Crystal  System  Functional  Remark  Areal number density of film Pb to electrode Pt contacts [per nm²]  min. contact length (film Pb to electrode Pt) [angstrom]  Mean contact distance d(Pb_film–Pt_electrode) [angstrom]
short-circuited Pt(001)/PbTiO₃(001)/Pt(001) capacitor with a tetragonal P4mm film  9 cation planes thick, ending in PbO, fcc Pt strained to fit the film, abrupt single-domain model, at the interface that the polarization points toward  r²SCAN+rVV10  not checked against measurements  6.6  2.67  2.67